First-principles data

Crystal	Space group	Case	Method	Remark	Defect formation energy [eV]
Fr2ZnSe2	Ibam	neutral Fr interstitial, 30-atom cell, from the pure elements	HSE06	doubtful: it includes the strain energy of another functional's geometry	2.06